{"compound": "F on O's site in amorphous InGaZnO4 (cooled at 270 K/ps)", "system": "at an O site originally bonded to Ga at 1.90 Å, Zn at 1.98 Å, Zn at 2.05 Å, In at 2.19 Å", "method": "HSE06 (relaxed in HSE06)", "remark": "a learned potential made the glass; not checked against measurements; one site in one model", "O-vacancy filling reaction energy vs. ½F₂ (q_empty = 0, q_filled = +1, EF at CBM, favorable below zero) [eV]": -4.92}